## magnesium zinc selenide MgZn2Se3 (P3m1)
PBEsol results
me*: 0.11 m_e

## MgCdZnO3 (Cm)
r2SCAN+D3(BJ) results
me*: 0.23 m_e

## O4SiZn2 (I-42m)
AM05+U results
me*: 0.38 m_e

## BrIP2Zn4 (I-4)
PBEsol results
me*: 0.16 m_e

## calcium strontium chloride Ca2SrCl6 (P-62m)
PBEsol results
me*: 0.69 m_e

## AlAsO4 (I4_1md)
r2SCAN results
me*: 0.33 m_e

## Ca2Se4Si (Ama2)
r2SCAN results
me*: 0.52 m_e

## Mg2SeTe (R-3m)
TASK results
me*: 0.30 m_e

## CuIn2SbSe2 (I-4m2)
HISS results
me*: 0.07 m_e

## scandium indium aluminum nitride ScInAl2N4 (Cm)
LAK results
me*: 0.67 m_e

## tin mercury sulfide SnHgS2 (P3m1)
LDA results
me*: 0.64 m_e

## magnesium zinc cadmium sulfide MgZn5CdS7 (Cm)
PBEsol results
me*: 0.18 m_e

## As2CdP2PbSr4 (Pm)
optB88-vdW results
remark: doubtful
me*: 0.25 m_e

## Ca2ZnO3 (Cmc21)
PBEsol results
me*: 0.41 m_e

## CCdN2 (I-42d)
HSE06 results
me*: 0.79 m_e

## scandium indium aluminum nitride ScIn2AlN4 (C2/m)
LDA results
me*: 0.21 m_e

## LiSSeY (R3m)
r2SCAN results
me*: 0.47 m_e

## AgCN (P6mm)
r2SCAN+D3(BJ) results
remark: doubtful: it relaxed to a cell whose proportions differ from the given one's by over 8%
me*: 0.36 m_e

## ScIn3O6 (P-6m2)
PBEsol results
me*: 0.22 m_e

## magnesium mercury zinc sulfide Mg2HgZn3S6 (P3m1)
HSE06 results
me*: 0.22 m_e

## CaMgN4Si2 (I-4)
r2SCAN results
me*: 0.37 m_e

## platinum mercury sulfide PtHgS2 (P3m1)
HSE06 results
remark: doubtful: it relaxed to a cell whose proportions differ from the given one's by over 8%
me*: 0.40 m_e

## MgTl2SiS4 (I-42m)
GLLB-SC results
me*: 0.33 m_e

## CdCl2F2Rb2 (I4/mmm)
PBEsol results
me*: 0.46 m_e